Formula	Case	Functional	Remark	Log10 of the permeability in mol/(m s Pa) (dilute gas, 25 °C, median over 5 cells)	Log10 of the permeability in mol/(m s Pa) (dilute gas, 200 °C, median over 5 cells)	Log10 of the permeability in mol/(m s Pa) (dilute gas, 400 °C, median over 5 cells)	Log10 of the permeability in mol/(m s Pa) (dilute gas, 900 °C, median over 5 cells)
bond-switching model of amorphous SiO₂ at normal density	one CH4 molecule	transition-state theory on PBE0-D3(BJ) on r²SCAN+rVV10 geometries	not checked against measurements; the glass is a bond-switching model; uncertain by an order of magnitude or more; a real film may be far more permeable	-40.2	-31.1	-26.3	-21.5